Calculated properties

According to r2SCAN+U, NiTa2O6 (No. 60) has a lowest Γ-point optical vibrational wavenumber of 63 cm-1.
At the r2SCAN+U level, LaVO3 (Pnma) shows a lowest Γ-point optical vibrational wavenumber of -549 cm-1.
According to r2SCAN+rVV10, SrB2O4 (R-3c) has a lowest Γ-point optical vibrational wavenumber of 44 cm-1 and a highest zone-centre vibrational frequency including the LO shift of 1547 cm-1.
At the r²SCAN level, YRuO4 (No. 14) shows a lowest Γ-point optical vibrational wavenumber of 70 cm-1.
At the r2SCAN+U level, CuTa2O6 (No. 12) shows a lowest Γ-point optical vibrational wavenumber of -37 cm-1.
At the r2SCAN+rVV10 level, InAlSb2 (No. 122) shows a lowest Γ-point optical vibrational wavenumber of 48 cm-1, a highest zone-centre vibrational frequency including the LO shift of 320 cm-1 and a Pekar factor 1/ε∞ − 1/ε_0 of 0.0106.
According to r²SCAN, YTiRuO6 (No. 31) has a lowest Γ-point optical vibrational wavenumber of 78 cm-1.
According to r2SCAN+rVV10, LiInTe2 (P-4m2) has a lowest Γ-point optical vibrational wavenumber of 44 cm-1 and a highest zone-centre vibrational frequency including the LO shift of 345 cm-1.
According to r²SCAN, Y2IrO6 (No. 14) has a lowest Γ-point optical vibrational wavenumber of 77 cm-1.
According to r2SCAN+U, CaVO3 (No. 62) has a lowest Γ-point optical vibrational wavenumber of 71 cm-1.
According to r2SCAN+rVV10, Li2Mg3Ge2Te6 (No. 166) has a lowest Γ-point optical vibrational wavenumber of 29 cm-1, a highest zone-centre vibrational frequency including the LO shift of 351 cm-1 and a mean polar phonon frequency of 45 cm-1.
According to r2SCAN+rVV10, V2Mo2O11 (No. 44) has a lowest Γ-point optical vibrational wavenumber of 58 cm-1 and a highest zone-centre vibrational frequency including the LO shift of 1059 cm-1.
According to r2SCAN+rVV10, Rb2Mg3Te4 (No. 6) has a lowest Γ-point optical vibrational wavenumber of 33 cm-1, a highest zone-centre vibrational frequency including the LO shift of 311 cm-1 and a mean polar phonon frequency of 57 cm-1.
According to r2SCAN+U, Mn3TiO8 (No. 6) has a lowest Γ-point optical vibrational wavenumber of 54 cm-1.
According to r2SCAN+rVV10, Pb4MgS5 (R-3m) has a lowest Γ-point optical vibrational wavenumber of 34 cm-1, a highest zone-centre vibrational frequency including the LO shift of 309 cm-1 and a mean polar phonon frequency of 84 cm-1.
At the r2SCAN+U level, Cu2MnTi2O8 (No. 31) shows a lowest Γ-point optical vibrational wavenumber of 61 cm-1.
At the r2SCAN+U level, Fe2TiO5 (No. 36) shows a lowest Γ-point optical vibrational wavenumber of 124 cm-1.
At the r²SCAN level, Be3N2 (No. 206) shows a lowest Γ-point optical vibrational wavenumber of 399 cm-1 and a highest Γ-point phonon frequency without LO–TO splitting of 1006 cm-1.
At the r2SCAN+D4 level, Li7I8 (No. 5) shows a lowest Γ-point optical vibrational wavenumber of 10 cm-1, a highest zone-centre vibrational frequency including the LO shift of 342 cm-1 and a lowest principal value of static εr of 4.60.
According to r2SCAN+rVV10, K2Nd3Te2Se2S (No. 160) has a lowest Γ-point optical vibrational wavenumber of 32 cm-1 and a highest Γ-point phonon frequency without LO–TO splitting of 241 cm-1.
At the r2SCAN+U level, SrCu2O3 (No. 65) shows a lowest Γ-point optical vibrational wavenumber of 122 cm-1.
At the r2SCAN+U level, ThVO3 (No. 62) shows a lowest Γ-point optical vibrational wavenumber of 52 cm-1.
At the r2SCAN+U level, CmTiMoO6 (Pna21) shows a lowest Γ-point optical vibrational wavenumber of 60 cm-1.
At the r2SCAN+D4 level, As2O3 (P21) shows a lowest Γ-point optical vibrational wavenumber of 32 cm-1, a highest zone-centre vibrational frequency including the LO shift of 842 cm-1 and a lowest principal value of static εr of 5.12.
According to r2SCAN+rVV10, LaTe2S (Cmcm) has a lowest Γ-point optical vibrational wavenumber of 34 cm-1 and a highest Γ-point phonon frequency without LO–TO splitting of 253 cm-1.
At the r2SCAN+U level, MnV2O6 (Pbcn) shows a lowest Γ-point optical vibrational wavenumber of 74 cm-1.
At the r2SCAN+rVV10 level, Bi2O2(TeO3) (No. 1) shows a lowest Γ-point optical vibrational wavenumber of 32 cm-1, a highest zone-centre vibrational frequency including the LO shift of 771 cm-1 and an out-of-plane static dielectric constant of 18.18.
According to r2SCAN+rVV10, Ge5S18 (P2) has a lowest Γ-point optical vibrational wavenumber of 33 cm-1, a highest zone-centre vibrational frequency including the LO shift of 485 cm-1 and a largest principal static dielectric constant of 7.5.
According to r²SCAN, BaRu2O6 (No. 162) has a lowest Γ-point optical vibrational wavenumber of 92 cm-1.
According to r2SCAN+rVV10, ZnIn3AsS4 (No. 1) has a lowest Γ-point optical vibrational wavenumber of 69 cm-1, a highest zone-centre vibrational frequency including the LO shift of 342 cm-1 and a largest principal static dielectric constant of 10.3.
According to r2SCAN+rVV10, BeGaAsTe (P3m1) has a lowest Γ-point optical vibrational wavenumber of 39 cm-1, a highest zone-centre vibrational frequency including the LO shift of 550 cm-1 and a largest principal static dielectric constant of 10.6.
According to r2SCAN+U, CuZnTiO4 (No. 74) has a lowest Γ-point optical vibrational wavenumber of 65 cm-1.